Calculated properties

formula & symmetry & method & remark & energy of mixing from ScCuGa and ScAuGa in the Pnma structure [meV/atom] \\
\hline
orthorhombic Sc$_2$CuAuGa$_2$ & Pmc2$_1$ & AM05 & doubtful: it includes the strain energy of another functional's geometry & 2.28 \\